TiTaAuB in Cmcm by r2SCAN → mass per unit volume 13.02 g/cc, crystal binding energy relative to isolated atoms 6.21 eV/atom, DOS at E_F 0.35 per eV per atom
SrHf4N6 in Cmcm by r2SCAN+rVV10 → mass per unit volume 10.32 g/cc, decomposition energy (negative if stable) -41 meV atom⁻¹, crystal binding energy relative to isolated atoms 7.12 eV/atom
Hf12Al4C7 in P-3m1 by r2SCAN → mass per unit volume 10.98 g/cc, decomposition energy (negative if stable) 23 meV atom⁻¹, crystal binding energy relative to isolated atoms 7.09 eV/atom, DOS at E_F 0.29 per eV per atom
MoAs in P-6m2 by r2SCAN → mass per unit volume 8.79 g/cc, crystal binding energy relative to isolated atoms 4.52 eV/atom, DOS at E_F 0.416 per eV per atom